{"formula": "reaction of HCl with TiF₃–OTi(OH)₃ (model compound for TiO₂) that cleaves the Ti–O linkage in aqueous solution", "case": "3 further explicit waters, etchant at 1 mol/L, its parts already together, a path on which the metal first binds the new group", "xc": "ωB97M-V/SMD//B3LYP-D4", "remark": "this method missed its lab check; includes the metal's uptake of water; the metal may hold too few waters; forms with a further bridge, which can be much lower, were left out", "reactant complex (RC) electronic energy relative to infinitely separated reactants [kJ/mol]": -88.4, "electronic energy of the Ti–Cl bond-forming first transition state with respect to the separated reactants [kJ/mol]": -82.7, "ΔEel(INT1, bond intact, new non-aqua ligand on the metal) vs. separated reactants [kJ/mol]": -112.1, "TS2 electronic energy (H transfer, vs. free reactants) [kJ/mol]": -67.6, "electronic energy ΔE of intermediate 2 measured from the isolated reactants, with the bond retained and a new non-aqua ligand on the metal [kJ/mol]": -88.1, "electronic energy of the third transition state (Ti–O bond breaking) with respect to the separated reactants [kJ/mol]": -36.2}
{"formula": "bare W(110) surface", "case": "reaction [C2H5O]* + HfCl4 → Cl* + [C2H5O]HfCl3 at a full inhibitor layer of ethanol (bound by EtOH → C2H5O* + ½ H2; 6.7 per nm²), 1.48 nm² cell, gas at 10 Pa", "xc": "transition-state theory on optB88-vdW//r2SCAN+rVV10", "remark": "not checked against measurements; a higher saddle may lie on the way; a lower path may exist; an unconfirmed saddle; with estimated vibrations", "log10(k/s⁻¹) from the adsorbed state at 250 °C": -6.3}